We ran HSE06 on the (3 1 1) surface plane of L12 AgPt₃ (4.8 Å thick film) (remark: doubtful: it includes the strain energy of another functional's geometry) and found that its surface energy σ is 1.7 J/m2.
When the (112̄0) surface plane of intermetallic NbAuAl in P6̄m2 (8.7 Å thick film) is calculated with MS-B86bl (remark: doubtful: it includes the strain energy of another functional's geometry), the surface energy σ is 1.7 J/m2.
We ran r2SCAN+rVV10 on the (1 1 0) surface plane of intermetallic Sc₃Ru₂Cu in P4/mmm (6.8 Å thick film) and found that its surface energy σ is 2.2 J/m2.
When the (1 0 0) surface plane of Ba₂MgP₂ (barium magnesium phosphide) in Cmc2₁ (8.9 Å thick film) is calculated with HSE06, the surface energy σ is 0.8 J/m2.
We ran HSE03 on the (1 1 1) surface plane of intermetallic Ba₂Sr₆Au in Fm3̄m (7.0 Å thick film) (remark: doubtful: it includes the strain energy of another functional's geometry) and found that its surface energy σ is 0.3 J/m2.
When the (101̄0) surface plane of CdCN₂ in R3̄m (4.1 Å thick film) is calculated with PBEsol, the surface energy σ is 0.9 J/m2.
When the (0 1 0) surface plane of intermetallic Ag₂In in Pnma (8.4 Å thick film) is calculated with r²SCAN, the surface energy σ is 0.8 J/m2.
We ran AM05 on the (1 0 0) surface plane of intermetallic PtPb₂ in I4/mcm (10.5 Å thick film) and found that its surface energy σ is 0.6 J/m2.
When the (1 1 0) surface plane of intermetallic TiTaMo₃ in Fmm2 (10.4 Å thick film) is calculated with BEEF-vdW (remark: doubtful: it includes the strain energy of another functional's geometry), the surface energy σ is 2.8 J/m2.
We ran PBEsol on the (1 1 0) surface plane of Sr₃Al₂Ge₄ (strontium aluminum germanide) in C2/m (3.9 Å thick film) and found that its surface energy σ is 0.9 J/m2.
We ran PET-OMat-S (machine-learned potential) on the (1 0 0) surface plane of AlIn₂As₂Sb in I4̄m2 (4.3 Å thick film) and found that its surface energy σ is 0.4 J/m2.
We ran MACE-MPA-0 (machine-learned potential) on the (1 0 0) surface plane of intermetallic Fe₇Ir in I4/mmm (4.0 Å thick film) and found that its surface energy σ is 2.2 J/m2.